First-principles data

[PBEsol] NaBi in P4/mmm: density of states within about 0.2 eV of the Fermi level = 0.362 states/eV per atom, mean Fermi velocity = 10.69 10⁵ m/s
[PBE] Na2In3Sn3 in Pmmm: formation energy = -0.10 eV/atom
[PBE] TaWMo in Fmm2, (010) surface, 4.5 Å film (remark: doubtful: it includes the strain energy of another functional's geometry): surface energy = 2.82 J/m2
[PBEsol] HfSnO4(010) slab in Cmmm, 10.3 Å thick film: ionization energy = 7.01 eV
[PBE] FeIn2O4 in Fd-3m: net magnetic moment = 0.59 μB/atom
[r2SCAN] Ti6InGa in P-6m2: density of states within about 0.4 eV of the Fermi level = 0.958 states/eV per atom
[PBEsol] theta-TaN in P-6m2, O substituting for N, 5.56% O: lattice constant a = 2.925 Å, lattice constant c = 2.877 Å, mean distance from the doped site to its 6 nearest neighbours = 2.242 Å, change in volume per atom = 0.087 %
[PET-OMAD-S (machine-learned potential)] ordered Ga0.6Al0.4P in Cm, neutral Ga vacancy (site 1 of 3), 30-atom cell, μi = μi(pure element): formation energy = 4.36 eV